Calculated properties

| Formula | Symmetry | Case | Functional | Substitution energy E$_{sub}$ [eV] |
|---|---|---|---|---|
| Ga$_{5}$PAs$_{4}$ | Cm | substitutional Se on the As site (site 1 of 2), 1 of 12 replaced | PET-OMat-S (machine-learned potential) | -0.13 |